r²SCAN run on Sr4Zr4O11 [P1] finished: rms displacement at 298 K (Sr, a) = 0.087 Å, rms displacement at 298 K (Sr, b) = 0.097 Å, rms displacement at 298 K (Sr, c) = 0.091 Å, rms displacement at 298 K (Zr, a) = 0.062 Å, rms displacement at 298 K (Zr, b) = 0.063 Å, rms displacement at 298 K (Zr, c) = 0.060 Å